At the r2SCAN level, Ba3SrAg4 (Pmm2) shows an unscreened Drude plasma frequency ħω_p of 3.32 eV, a lowest principal unscreened plasma frequency of 2.50 eV, a lowest bulk plasmon energy of 7.54 eV, a localised surface plasmon Q factor (−ε_1/ε_2) for 633 nm light of 0.57, a solar absorptance of an opaque sample of 41 % and a T_lum (film thickness 10 nm) of 46 %. According to r2SCAN, AlAgSr (Pnma, No. 62) has an unscreened Drude plasma frequency ħω_p of 3.07 eV, a lowest principal unscreened plasma frequency of 2.78 eV, a lowest bulk plasmon energy of 9.30 eV, a localised surface plasmon Q factor (−ε_1/ε_2) for 633 nm light of 0.23, a solar absorptance of an opaque sample of 37 % and a T_lum (film thickness 10 nm) of 23 %. At the r2SCAN level, YbNi2B2C (ytterbium nickel borocarbide) (I4/mmm, No. 139) shows an unscreened Drude plasma frequency ħω_p of 3.14 eV, a lowest principal unscreened plasma frequency of 3.07 eV, a lowest bulk plasmon energy of 18.93 eV, a localised surface plasmon Q factor (−ε_1/ε_2) for 633 nm light of 0.11, a solar absorptance of an opaque sample of 42 % and a T_lum (film thickness 10 nm) of 26 %. According to r2SCAN, Ga6Ag5Mg (C2/m, No. 12) has an unscreened Drude plasma frequency ħω_p of 7.35 eV, a lowest principal unscreened plasma frequency of 6.26 eV, a lowest bulk plasmon energy of 11.81 eV, a localised surface plasmon Q factor (−ε_1/ε_2) for 633 nm light of 1.1, a solar absorptance of an opaque sample of 20 % and a T_lum (film thickness 10 nm) of 21 %. At the r2SCAN level, BaSi (barium monosilicide) (Cmcm, No. 63) shows an unscreened Drude plasma frequency ħω_p of 1.83 eV, a lowest principal unscreened plasma frequency of 1.43 eV, a lowest bulk plasmon energy of 10.86 eV, a solar absorptance of an opaque sample of 62 %, a T_lum (film thickness 10 nm) of 32 % and a hyperbolic bandwidth of 0.00 eV. According to r2SCAN, Ga3Zn2Mg2 (C2/m, No. 12) has an unscreened Drude plasma frequency ħω_p of 8.09 eV, a lowest principal unscreened plasma frequency of 5.89 eV, a lowest bulk plasmon energy of 12.93 eV, a localised surface plasmon Q factor (−ε_1/ε_2) for 633 nm light of 0.99, a solar absorptance of an opaque sample of 18 % and a T_lum (film thickness 10 nm) of 12 %. According to r2SCAN, Au4PtMg2 (I4/mmm, No. 139) has an unscreened Drude plasma frequency ħω_p of 3.79 eV, a lowest principal unscreened plasma frequency of 2.35 eV, a localised surface plasmon Q factor (−ε_1/ε_2) for 633 nm light of 0.55, a solar absorptance of an opaque sample of 35 %, a T_lum (film thickness 10 nm) of 25 % and a hyperbolic bandwidth of 0.00 eV. According to r2SCAN, Sc6IrPt5 (Cmmm) has an unscreened Drude plasma frequency ħω_p of 6.64 eV, a lowest bulk plasmon energy of 12.02 eV, a localised surface plasmon Q factor (−ε_1/ε_2) for 633 nm light of 0.98, a solar absorptance of an opaque sample of 34 %, a T_lum (film thickness 10 nm) of 56 % and a hyperbolic bandwidth of 0.00 eV.